TaInPdO6 (P42nm, no. 102) | r²SCAN | stiffness matrix element C11: 258 GPa | stiffness matrix element C12: 197 GPa | stiffness matrix element C13: 159 GPa | stiffness matrix element C33: 428 GPa | stiffness matrix element C44: 89.6 GPa | stiffness matrix element C66: 195 GPa